Within r2SCAN ΔSCF on r2SCAN+rVV10 geometries, a surface O atom (bonded to H and Si, and to Mg of the adsorbate; 0.4 Å below the adsorbate-free surface's top heavy atom; one of 2 alike) beside intact adsorbed MgCp2 on amorphous SiO2 with 4.1 OH groups/nm² (adsorbate coverage of 0.69 per nm²) (remark: its lab check passed, but had no case like this; one small patch, and a learned potential made the glass; the surface is metastable, as it has a lower form; partly dissociated, with a bond stretched by over 18%) is found to have a BE(O 1s) relative to E_vac of the surface prior to adsorption (single-line experimental calibration) of 538.37 eV, an oxygen 1s core-electron binding energy shift (ΔCEBE) from the same level in the substrate of 0.17 eV, an O 1s initial-state shift vs. the substrate line of 0.16 eV and a final-state (screening) contribution to the O 1s binding energy shift from the substrate line of 0.01 eV.